Within r2SCAN, the (10-10) surface of ZrPtSi (space group P-62m) (9.5 Å film) is found to have a work function of 4.46 eV.

Within r2SCAN, the (10-10) surface of RhZn2Al6 (space group P-62m) (12.3 Å film) is found to have a work function of 4.54 eV.